Calculated properties

compound & space group & theory & modulus of rigidity [GPa] & Young's modulus (Y) [GPa] & experiment \\
\hline
CoSc7Cl12 & No. 148 & r2SCAN+rVV10 & 22 & 53 & - \\
BaZr(BO3)2 & No. 167 & r2SCAN & 36 & 96 & - \\
Co5Ni & No. 189 & r2SCAN & 88 & 234 & - \\
NdNiSi2 & Cmcm & r2SCAN & 74 & 185 & - \\
LiCaMgSiN3 & No. 12 & r2SCAN & 72 & 178 & - \\
face-centered cubic Co & - & r2SCAN & 107 & 276 & Young's modulus 199.7 GPa (β (fcc), 298 K); Co (P63/mmc): shear modulus 75 GPa \\
CaHfIr & No. 129 & r2SCAN & 17 & 47 & - \\
Sc2SiSe & Cmcm & r2SCAN+rVV10 & 65 & 159 & - \\